Calculated properties

- tetragonal Hf0.5Zr0.5O2 in P42/nmc with Al at 6.25% and Ti at 3.12% of the cation sites and O vacancies at 1.56% of the O sites for charge neutrality, cell and ions relaxed to zero stress, single Zr15Hf14Al2TiO63 SQS cell: LDA (remark: the same calculation in r2SCAN+rVV10 missed its lab check; the tetragonal cell is distorted, and is tetragonal only on average) energy difference from the polar Pca2_1 phase, E − E(Pca2_1) -13.2 meV per formula unit